First-principles data

We ran r²SCAN on monoclinic Ti3Mn2N5 (C2/m) and found that its average volume per atom is 9.9 Å3/atom.